DFT results

DFT-r2SCAN run on Ba3CuMn2O9 (P63/mmc) finished: largest atomic moment = 2.14 μB, magnetisation = 0.00 T, size of the spin polarisation at Fermi level = 0.0 %, lead of parallel spins over the best other order = -5 meV per magnetic atom
DFT-r2SCAN run on alpha-quartz SiO2 (P3_221), non-spin-polarized finished: density = 2.64 g/cm³, cohesive energy = 6.47 eV/atom; vs lab value: SiO2 (α-quartz, P3121): cohesive energy 6.3861 eV per atom (0 K); SiO2 (β-quartz (low-temperature, trigonal), P3121): density 2.65 g/cm³ (298 K)